Task: estimate the LDA result for monoclinic Cs4Sb3P3 (space group Cm).
Answer: me* 0.65 m_0

Task: estimate the PBE+D3(BJ) result for monoclinic HfS3 (space group P21/m).
Answer: me* 0.64 m_0

Q: What does revPBE give for SnCsI2Br perovskite (space group P4/mmm)?
A: The me* is 0.09 m_0.

Q: What does r2SCAN give for a freestanding sheet of monoclinic BiSnSbTe4 (space group C2/m) (1-layer slab)?
A: The me* is 0.13 m_0.

Task: estimate the PBE result for monoclinic AlSc2YN4 (space group C2/m).
Answer: me* 0.30 m_0

Q: What does vdW-DF2 give for 3R-MoS2?
A: The me* is 0.77 m_0.
When MoS2 (P63/mmc) is measured, the electron mass is 0.85 m_e (approximate, electron-doped surface layer, density of order 1e13 cm-2, ARPES).

Task: estimate the r2SCAN result for monoclinic In2Sc3N5 (space group C2/m).
Answer: me* 0.57 m_0

Task: estimate the LDA result for Mg2Cd6S3Se5 (space group Cm).
Answer: me* 0.11 m_0

Q: What does PBEsol give for monoclinic Ge4SnSiN8 (space group Pm)?
A: The me* is 0.26 m_0.

Q: What does PBE give for monoclinic W3S5Se (space group Cm) (remark: doubtful)?
A: The me* is 0.55 m_0.

Q: What does LDA give for HgGaAlO4 (space group R3m)?
A: The me* is 0.20 m_0.

Task: estimate the PBE result for Cu3VSeS3 (space group R3m).
Answer: me* 1.74 m_0

Q: What does r2SCAN give for Y2ScInF12 (space group I-42m)?
A: The me* is 0.92 m_0.

Task: estimate the PBEsol result for trigonal ZnCdMgO3 (space group P3m1).
Answer: me* 0.20 m_0

Q: What does LDA give for rhombohedral BiSbSTe2 (space group R3m)?
A: The me* is 0.26 m_0.

Task: estimate the PBEsol result for AlB2N3 (space group I-4m2) (remark: doubtful).
Answer: me* 0.43 m_0

Task: estimate the mBJ result for monoclinic Ga3AlCd2S8 (space group C2).
Answer: me* 0.31 m_0

Q: What does PBEsol give for hexagonal SrBaH3NO6 (space group P-6)?
A: The me* is 2.72 m_0.

Task: estimate the rev-vdW-DF2 result for a freestanding sheet of orthorhombic GeS (space group Pnma) (number of layers: 3).
Answer: me* 1.55 m_0

Q: What does r2SCAN+D3(BJ) give for Mo2S3Se (space group Pm) (remark: doubtful)?
A: The me* is 0.68 m_0.

Task: estimate the PBE+D3(BJ) result for a freestanding sheet of rhombohedral SbBiSeTe2 (space group R3m) (number of layers: 3) (remark: doubtful: the gap is so narrow that the bands may be inverted).
Answer: me* 0.08 m_0

Task: estimate the r2SCAN result for a sheet of ZrAsBr (space group P3m1) (3 layers).
Answer: me* 1.49 m_0

Q: What does r2SCAN give for a freestanding sheet of monoclinic MoSeTe (space group Cm) (number of layers: 2)?
A: The me* is 0.55 m_0.

Q: What does LDA give for trigonal MoZrTeO8 (space group P3m1) (remark: doubtful)?
A: The me* is 4.30 m_0.

Q: What does PBE+D3(BJ) give for a sheet of WMoO4 (space group Cm) (1 layer)?
A: The me* is 0.43 m_0.

Q: What does PBE+D2 give for monoclinic Al2LiNaO4 (space group C2/m)?
A: The me* is 0.44 m_0.

Task: estimate the PBE result for orthorhombic SnGeSi2O8 (space group Imm2).
Answer: me* 0.29 m_0

Q: What does r2SCAN give for monoclinic AlGa2In2PAs4 (space group Cm)?
A: The me* is 0.07 m_0.

Task: estimate the PBE result for a freestanding sheet of PbSe.
Answer: me* 0.13 m_0

Q: What does optB88-vdW give for rhombohedral GeLuScTiO6 (space group R3)?
A: The me* is 1.92 m_0.

Q: What does r2SCAN give for tetragonal InKTe2 (space group I4/mcm)?
A: The me* is 0.30 m_0.

Q: What does PBE give for monoclinic Ag2CuTeS3Cl (space group Cm) (remark: doubtful)?
A: The me* is 0.29 m_0.